Computed values

r2SCAN run on HfO2 (Pca21), Y on Hf's site next to interstitial H, charge +1, C1 symmetry, atom: the defect's H, with 1 O and 2 Hf as neighbours finished: Einstein frequency along the stiffest axis (all other atoms fixed) = 3505 cm^-1, second-highest vibrational wavenumber from the single-atom partial Hessian (all other atoms frozen) = 943 cm^-1, Einstein wavenumber along the softest principal axis (all other atoms fixed) = 702 cm^-1
RPBE at r2SCAN's lattice run on alpha-Al2O3 (R-3c), La on Al's site next to Si on Al's site, charge -1, C1 symmetry, atom: the defect's Si, with 3 O as neighbours finished: Einstein frequency along the stiffest axis (all other atoms fixed) = 579 cm^-1
r2SCAN run on baddeleyite (zirconia), (Ge_Zr–N_O) defect complex, charge +1, at a 3-fold site of O, C1 symmetry, atom: the defect's N, with 1 O, 1 Ge and 2 Zr as neighbours finished: Einstein frequency along the stiffest axis (all other atoms fixed) = 722 cm^-1, second-highest vibrational wavenumber from the single-atom partial Hessian (all other atoms frozen) = 574 cm^-1, Einstein wavenumber along the softest principal axis (all other atoms fixed) = 409 cm^-1
HSE06 at r2SCAN's lattice run on tetragonal germanium dioxide, (Al_Ge–Si_Ge) defect complex, charge -1, C2v symmetry, atom: the defect's Si, with 6 O as neighbours finished: Einstein frequency along the stiffest axis (all other atoms fixed) = 572 cm^-1
HSE06 at r2SCAN's lattice run on monoclinic gallium oxide, N_O, charge 0, at a 3-fold site of O, Cs symmetry, atom: the defect's N, with 3 Ga as neighbours finished: Einstein frequency along the stiffest axis (all other atoms fixed) = 706 cm^-1
r2SCAN run on aluminum nitride, (B_Al–Nᵢ) defect complex, charge +1, Cs symmetry, atom: the defect's N, with 1 N, 1 B and 1 Al as neighbours (remark: the ground state's spin is unsure) finished: Einstein frequency along the stiffest axis (all other atoms fixed) = 1088 cm^-1, second-highest vibrational wavenumber from the single-atom partial Hessian (all other atoms frozen) = 524 cm^-1, Einstein wavenumber along the softest principal axis (all other atoms fixed) = 362 cm^-1
HSE06 at r2SCAN's lattice run on 4H-silicon carbide (P6₃mc), defect pair of antisite Si on the C sublattice and a substitutional vanadium impurity at the Si site, 4H polytype, charge 0, Cs but nearly C3v symmetry, atom: the defect's Si, with 3 Si and 1 V as neighbours finished: Einstein frequency along the stiffest axis (all other atoms fixed) = 478 cm^-1
RPBE at r2SCAN's lattice run on cubic boron nitride, (C_N–S_N) defect complex, charge 0, Cs symmetry, atom: the defect's C, with 4 B as neighbours finished: Einstein frequency along the stiffest axis (all other atoms fixed) = 1024 cm^-1
r2SCAN run on zinc-blende InP (F-43m), C on P's site next to O on P's site, charge 0, Cs symmetry, atom: the defect's C, with 4 In as neighbours (remark: the structure may be metastable in r2SCAN) finished: Einstein frequency along the stiffest axis (all other atoms fixed) = 553 cm^-1, second-highest vibrational wavenumber from the single-atom partial Hessian (all other atoms frozen) = 517 cm^-1, Einstein wavenumber along the softest principal axis (all other atoms fixed) = 469 cm^-1
HSE06 at r2SCAN's lattice run on gallium arsenide, (Ga_As–S_As) defect complex, charge 0, Cs symmetry, atom: the defect's S, with 4 Ga as neighbours finished: highest single-atom vibrational wavenumber in a 64-site cell with one k-point and all other atoms frozen = 256 cm^-1
r2SCAN run on zinc oxide, (N_O–V_Zn) defect complex, charge -2, Cs symmetry, atom: the defect's N, with 3 Zn as neighbours finished: Einstein frequency along the stiffest axis (all other atoms fixed) = 623 cm^-1, second-highest vibrational wavenumber from the single-atom partial Hessian (all other atoms frozen) = 606 cm^-1, Einstein wavenumber along the softest principal axis (all other atoms fixed) = 303 cm^-1
r2SCAN run on MgO (Fm-3m), Li on Mg's site next to N on O's site, charge +3, Cs symmetry, atom: the defect's N, with 2 O, 1 Li and 3 Mg as neighbours finished: Einstein frequency along the stiffest axis (all other atoms fixed) = 820 cm^-1, second-highest vibrational wavenumber from the single-atom partial Hessian (all other atoms frozen) = 661 cm^-1, Einstein wavenumber along the softest principal axis (all other atoms fixed) = 481 cm^-1
PBEsol at r2SCAN's lattice run on ZrSiO4 (I41/amd), P on Si's site, charge -1, Cs symmetry, atom: the defect's P, with 3 O and 1 Si as neighbours finished: Einstein frequency along the stiffest axis (all other atoms fixed) = 703 cm^-1